orthorhombic NdRe₄Si₂ (Cmmm, #65) | DFT (PBEsol) | formation energy from the elements -0.4 eV atom⁻¹
Li2NiO3 (C2/m) | a learned potential, Reuss's bound at 300 K, on a structure that the potential relaxed and DFT didn't | MLIP-predicted bulk modulus (Reuss average) at 300 K 119.1 GPa